First-principles data

Crystal & Symmetry & Functional & Result \\
\hline
orthorhombic PaRb3S4 & #65 & HSE06 & calculated band gap 2.73 eV \\
Sr3MgIn12 & P4/mmm & r2SCAN & volume 27.6 Å³/atom \\
orthorhombic Al2CaNi & #63 & r2SCAN & colour CIELAB (L*) 73; colour CIELAB (a*) 4; colour CIELAB (b*) -3; colour CIELAB (C*) 5 \\
cubic GaGeNi & #216 & r2SCAN & nearest neighbours (Ni–Ga) 2.44 Å; nearest neighbours (Ni–Ge) 2.44 Å \\
rhombohedral Mn(SO4)2 (manganese(IV) sulfate) & #146 & r2SCAN+U shifted to the HSE06 gap & refractive index at 589 nm (across c) 2.60; refractive index at 589 nm (along c) 2.64 \\
Cs2MnGeCl6 & Fm-3m & r2SCAN+U+rVV10 & mean Bader basin volume (Cs) 35.8 Å³; mean Bader basin volume (Mn) 11.2 Å³; mean Bader basin volume (Ge) 15.7 Å³; mean Bader basin volume (Cl) 29.6 Å³ \\
CrVCl4 & C2/c & r2SCAN+U & electron density of states mass 4.1 m_e; effective density of conduction states at 300 K 2.1e+20 per cm³; distance to the next conduction band of its spin 1.38 eV; hole mass 5.3 m_e; hole density of states mass 8.6 m_e; effective density of valence states at 300 K 6.4e+20 per cm³ \\
monoclinic Au4Sn & #12 & r2SCAN & density 16.1 g/cm³ \\
orthorhombic Fr2GaLi3O4 & #72 & r2SCAN & energy above hull 0.0 meV/atom; density 6.40 g/cm³; formation energy with spin-orbit coupling -1.859 eV/atom \\
Zr2GaTe & Cmcm & r2SCAN+rVV10 & absorption of a small sphere in water (400 to 700 nm) 14 μm²/μm³; absorption of a small sphere in water (700 to 1350 nm) 6.0 μm²/μm³ \\
tetragonal Ca3LaTe4 & #139 & r2SCAN+rVV10 & colour CIELAB (L*) 48; colour CIELAB (a*) -2; colour CIELAB (b*) -12; colour CIELAB (C*) 12 \\
hexagonal SSeSn & #186 & r2SCAN+rVV10 & quadrupole coupling size (S) 9.90 MHz; highest NQR line (S) 4.95 MHz \\